compound  symmetry  theory  result
Y2Sc2Ge2C  I4/mmm  r2SCAN meta-GGA  mean Bader charge (Y) 1.72 e; mean Bader charge (Sc) 1.59 e; mean Bader charge (Ge) -2.20 e; mean Bader charge (C) -2.23 e
La5Mg4Ga  P4/mmm  r2SCAN meta-GGA  mean Bader charge (La) 0.77 e; mean Bader charge (Mg) -0.59 e; mean Bader charge (Ga) -1.51 e
Hf2ON2  Cc  r2SCAN meta-GGA  mean Bader charge (Hf) 2.50 e; mean Bader charge (O) -1.42 e; mean Bader charge (N) -1.80 e
KMnPuS3  Cmcm  r²SCAN+rVV10  mean Bader charge (K) 0.84 e; mean Bader charge (Mn) 1.10 e; mean Bader charge (Pu) 1.79 e; mean Bader charge (S) -1.24 e
Tl2MgSnO6  R3  r2SCAN meta-GGA  mean Bader charge (Tl) 1.59 e; mean Bader charge (Mg) 1.77 e; mean Bader charge (Sn) 2.54 e; mean Bader charge (O) -1.25 e
Ta4Nb5Ru  P4/mmm  r2SCAN meta-GGA  mean Bader charge (Ta) -0.07 e; mean Bader charge (Nb) 0.30 e; mean Bader charge (Ru) -1.21 e
C6H4F3N  P212121  r²SCAN+rVV10  mean Bader charge (C) 0.36 e; mean Bader charge (H) 0.29 e; mean Bader charge (N) -1.23 e; mean Bader charge (F) -0.69 e
Y3SI7  P3m1  r²SCAN+rVV10  mean Bader charge (Y) 1.98 e; mean Bader charge (S) -1.28 e; mean Bader charge (I) -0.67 e
Ni5Rh5Pt2  C2/m  r2SCAN meta-GGA  mean Bader charge (Ni) 0.25 e; mean Bader charge (Rh) -0.09 e; mean Bader charge (Pt) -0.40 e
Sr3YIr8  R3m  r2SCAN meta-GGA  mean Bader charge (Sr) 1.32 e; mean Bader charge (Y) 1.80 e; mean Bader charge (Ir) -0.72 e
Mn3O2F4  Pmn21  r²SCAN+U  mean Bader charge (Mn) 1.83 e; mean Bader charge (O) -1.15 e; mean Bader charge (F) -0.79 e
C18H13N5  P-1  r²SCAN+rVV10  mean Bader charge (C) 0.30 e; mean Bader charge (H) 0.07 e; mean Bader charge (N) -1.24 e
AlHS  Pnnm  r²SCAN+rVV10  mean Bader charge (Al) 2.31 e; mean Bader charge (H) -0.72 e; mean Bader charge (S) -1.60 e
ScGaAl2S6  C2/c  r2SCAN meta-GGA  mean Bader charge (Sc) 1.90 e; mean Bader charge (Ga) 1.43 e; mean Bader charge (Al) 2.35 e; mean Bader charge (S) -1.34 e
lithium aluminum chloride  P21/c  r2SCAN meta-GGA  mean Bader charge (Li) 0.92 e; mean Bader charge (Al) 2.46 e; mean Bader charge (Cl) -0.85 e
FeCo4Pt5  Pmmm  r2SCAN meta-GGA  mean Bader charge (Fe) 0.83 e; mean Bader charge (Co) 0.57 e; mean Bader charge (Pt) -0.62 e
Hf6ZnC4  Cmcm  r2SCAN meta-GGA  mean Bader charge (Hf) 1.73 e; mean Bader charge (Zn) -1.69 e; mean Bader charge (C) -2.18 e
BaLuGe4N7  P63mc  r2SCAN meta-GGA  mean Bader charge (Ba) 1.51 e; mean Bader charge (Lu) 2.14 e; mean Bader charge (Ge) 2.04 e; mean Bader charge (N) -1.69 e
AmI2·2H2O  C2/c  r2SCAN meta-GGA  mean Bader charge (Am) 1.55 e; mean Bader charge (O) -1.26 e; mean Bader charge (H) 0.60 e; mean Bader charge (I) -0.72 e
K(O2)F2  C2/m  r²SCAN+rVV10  mean Bader charge (K) 0.89 e; mean Bader charge (O) 0.20 e; mean Bader charge (F) -0.64 e
Ta2V3Mo3  Immm  r2SCAN meta-GGA  mean Bader charge (Ta) 0.08 e; mean Bader charge (V) 0.60 e; mean Bader charge (Mo) -0.65 e
CrRh2  Cmcm  r2SCAN meta-GGA  mean Bader charge (Cr) 0.90 e; mean Bader charge (Rh) -0.45 e
MnRhAs6  C2/m  r2SCAN meta-GGA  mean Bader charge (Mn) 0.80 e; mean Bader charge (Rh) -0.12 e; mean Bader charge (As) -0.11 e
VCoP2  Pmc21  r2SCAN meta-GGA  mean Bader charge (V) 1.16 e; mean Bader charge (Co) 0.22 e; mean Bader charge (P) -0.69 e
Cs2Au2GeS4  Fddd  r²SCAN+rVV10  mean Bader charge (Cs) 0.82 e; mean Bader charge (Au) 0.06 e; mean Bader charge (Ge) 1.36 e; mean Bader charge (S) -0.78 e
Mg4Zn3  P6/mmm  r2SCAN meta-GGA  mean Bader charge (Zn) -1.03 e
Sc3Sn2  P4/mbm  r2SCAN meta-GGA  mean Bader charge (Sc) 1.30 e; mean Bader charge (Sn) -1.95 e
YNiRh2  R-3m  r2SCAN meta-GGA  mean Bader charge (Y) 1.70 e; mean Bader charge (Ni) -0.19 e; mean Bader charge (Rh) -0.76 e
Tl3La2AcTe6  C2/m  r²SCAN+rVV10  mean Bader charge (Tl) 0.49 e; mean Bader charge (La) 1.73 e; mean Bader charge (Ac) 1.89 e; mean Bader charge (Te) -1.14 e
Ba8RhPt2Sn  Cmmm  r2SCAN meta-GGA  mean Bader charge (Ba) 0.97 e; mean Bader charge (Rh) -1.90 e; mean Bader charge (Pt) -1.87 e; mean Bader charge (Sn) -2.09 e
half-Heusler TbPtSb  -  r2SCAN meta-GGA  mean Bader charge (Tb) 1.65 e; mean Bader charge (Pt) -1.41 e; mean Bader charge (Sb) -0.24 e
RbGaGeSe3  Cmcm  r²SCAN+rVV10  mean Bader charge (Rb) 0.81 e; mean Bader charge (Ga) 1.02 e; mean Bader charge (Ge) 0.76 e; mean Bader charge (Se) -0.86 e